Simulation summary

K2Cu2IrO6 [R-3m] was studied in r2SCAN+U, where its wavelength (dip in reflectance) equals 580 nm and its reflectance (dip in reflectance) equals 33 %. Within r²SCAN, TiVMnFe intermetallic [P4mm, tetragonal] is found to have a wavelength (dip in reflectance) of 490 nm and a reflectance (dip in reflectance) of 49 %.